{"compound": "Ti2Al", "space_group": "Pnma, No. 62", "method": "r2SCAN meta-GGA", "density of states within about 0.4 eV of the Fermi level [states/eV per atom]": 0.883}